At the DFT (PBEsol) level, rutile TiO2 with 2 Ga_Ti and 1 V_O per 8-f.u. cell (lowest arrangement found, stress-free, space group P1, the ideal rutile cell's axes a ≤ b, single domain at 0 K and fixed strain) (remark: the same calculation in r2SCAN+rVV10 missed its lab check; functionals disagree on whether it's polar; the cell is polar, so this may be a frozen ferroelectric's response; undoped rutile TiO2 comes out much too soft) shows a directionally averaged static relative permittivity ε_r of 94.2, a static dielectric constant along a of 95.6, a b-axis static dielectric constant of 128 and a static dielectric constant along c of 59.2.